Computed values

wurtzite ZnO with Sr on 33.3% of the cation sites, stress-free, one quasi-random Zn32Sr16O48 cell, lowest unconstrained path found for polarization reversal in 48 formula units by HSE06 on r2SCAN+rVV10 geometries (remark: not checked against measurements; the path passes a structure below both polar states) => activation barrier for ferroelectric switching 3.6 meV per formula unit
the aqueous cleavage of the Si-O bond of Si(OSiH3)F2-OSiH3 (a cluster model of SiO2) by water (helped by acetic acid), 3 further explicit waters, etchant at 1 mol/L, associative path by B3LYP-D4/C-PCM (remark: this method missed its lab check) => free energy difference at 25 °C between the two points that fix the ωB97M-V barrier (upper minus lower) 40.1 kJ/mol
zinc-blende boron phosphide, lithium interstitial, defect charge of +1 by HSE => isotropic on-site force constant of Li 10.2 eV/Å²
aqueous half-reaction [Ir(OH)2(H2O)4]²⁺ + H⁺ + e⁻ ⇌ [Ir(OH)(H2O)5]²⁺ by ωB97M-V/SMD//B3LYP-D4 with 12 explicit outer waters (remark: the method's mean absolute error on like measurements is 0.19 V) => standard redox potential (vs. SHE) 1.29 V
diamond cubic silicon, complex formed by the vacancy and the vacancy, charge +1, spin 1/2, about C2h symmetry, nucleus: Si with 4 Si at 2.35 to 2.37 Å, 5.91 Å from the atom with the most spin, mean of 4 alike by DD-PBE0 on HSE06 geometries (remark: the ground state is unsure; not the lowest state that a search found; the isotropic part lacks core polarization) => isotropic hyperfine constant a(²⁹Si) -7.17 MHz, axial component b of the ²⁹Si hyperfine tensor (A∥ = a + 2b) -1.32 MHz
vacancy of Se beside a vacancy of Se across the layer in free-standing monolayer GeSe (puckered) by HSE (remark: the same atoms are lower as another defect; not checked against measurements) => E_b for neutral pair from neutral constituents (positive = bound) 0.53 eV
dipolar dissociation (DD) channel e⁻ + CdCl2 → Cl⁻ + [CdCl]⁺ + e⁻ (gas phase) by r2SCAN-D4//ωB97X-D3(BJ) (remark: not checked against measurements) => minimum energy thermochemically required for the reaction at 0 K 9.06 eV
hydroxylated m-HfO2(-111) with terminal and bridging OH coverages of 2.3 and 2.3 nm⁻², C atom (in C4H13HfN2O; bonded to 3 H and N; one of 4 alike) of the adsorbed product of the step O-Hf(NMe2)3* + H2O → O-Hf(NMe2)2(OH)* + HNMe2 (earlier: Hf(NMe2)4 binds at O-H and loses NMe2 as HNMe2), coverage 0.76 × 10¹⁴ cm⁻² by r2SCAN ΔSCF on r2SCAN+rVV10 geometries (remark: not checked against measurements; the product may have lower forms) => C 1s ΔBE (ref.: C bound to 3 H and 1 N in gaseous Hf[N(CH3)2]4) -0.70 eV, initial-state C 1s binding energy shift (vs. C bound to 3 H and N in gaseous TDMAH) 0.52 eV, screening component of ΔE_B(C 1s) vs. C bound to 3 H and N in TDMAH vapor -1.22 eV
amorphous oxide with a metal composition of In:Ga:Zn = 1:1:2, Ga atom (neighbours O at 1.78, 1.83, 1.86 and 1.90 Å; nearest metal Ga at 2.78 Å; 2.56 Å from the defect) at interstitial H (charge 0; as H on metal; nearest metals Zn at 1.7 Å, Zn at 2.0 Å, Ga at 2.6 Å, Ga at 3.3 Å and In at 3.3 Å) by r²SCAN (remark: a learned potential made the glass; the structure isn't a minimum in HSE06; this method's Ga and In couplings were 30 to 70% too small in two measured radicals; the isotropic part lacks core polarization; this form is never the stable one in HSE06) => ⁶⁹Ga isotropic hyperfine coupling constant -42.3 MHz, gallium-69 principal hyperfine value of least magnitude -41.3 MHz, principal value of A(⁶⁹Ga) with the second-largest magnitude -41.7 MHz, ⁶⁹Ga HFC tensor principal value of greatest magnitude -43.9 MHz
amorphous oxide of In and Zn in the atomic ratio 1:3, Zn atom (bonded to 4 O; 2.68 Å from the defect) (the lower in coupling of 2 such) at interstitial H (charge +1; as a hydroxyl; nearest metals Zn at 2.5 Å, Zn at 2.5 Å, Zn at 2.5 Å, Zn at 2.6 Å and Zn at 2.7 Å) by LAK on r2SCAN geometries (remark: such values missed their lab check; a learned potential made the glass; the sign means little, as η is near 1) => ⁶⁷Zn C_Q -17.1 MHz
amorphous oxide of In and Ga in the atomic ratio 1:5, Ga atom (bonded to 4 O; 3.53 Å from the defect) at an O vacancy (charge 0; the missing O was bonded to 3 Ga; nearest metals Ga at 1.5 Å, Ga at 1.8 Å, Ga at 2.1 Å, Ga at 3.2 Å and Ga at 3.5 Å) by r²SCAN (remark: such values missed their lab check; a learned potential made the glass) => C_Q(⁷¹Ga) -16.7 MHz, η (EFG) 0.04
3-layer stack of MoSi2N4 in AbBcBbA BcCaCcB CaAbAaC stacking, sites labeled bottom to top, uppercase for anions and lowercase for cations by rev-vdW-DF2 with spin-orbit coupling (remark: not checked against measurements) => energy of the valence band top at the Gamma point measured from the vacuum level above -5.296 eV, VBM weight on layer 1 from the bottom 89 %, VBM weight on layer 2 from the bottom 11 %, VBM weight on layer 3 from the bottom 0.00 %, K-valley conduction band edge E_c relative to the vacuum level on the upper side -3.836 eV, layer 1 contribution to the CBM (layers counted from the bottom) 0.00 %
coherently strained Mo on Pd(111) by r2SCAN+rVV10 => minimum principal heteroepitaxial strain from its own bcc (110) lattice (positive for tension) -12.5 %, upper principal value of the misfit strain tensor, reference own bcc (110) (tension positive) 7.2 %, epitaxial strain relative to fcc (111) at the same volume per atom (positive = tensile) -1.8 %
BH3 adsorption complex on clean Ru(0001), not dissociated, surface concentration 0.99E14 cm-2 by vdW-DF2 (remark: the same calculation in r2SCAN+rVV10 missed its lab check; counts from the monomer, though the vapour can be largely dimers) => adsorption energy (negative if bound) -1.83 eV
clean GaN(10-10), reaction Be (adatom) + Ga (top layer) → Be (top layer) + Ga (adatom) (an adatom's exchange into the top layer), 1.32 nm² cell by HSE06-D3(BJ)//r2SCAN+rVV10 (remark: not checked against measurements) => ΔE‡ 0.49 eV, activation energy for the back reaction 2.49 eV
wurtzite AlN co-doped with Zn (16.7% of cation sites) and Si (16.7% of cation sites), film orientation (0001), +2% biaxial strain, single quasi-random Al32Zn8Si8N48 supercell, mono-domain by LDA (remark: the same calculation in r2SCAN+rVV10 missed its lab check) => clamped-film piezoelectric coefficient d33,f along the film normal 5.20 pm/V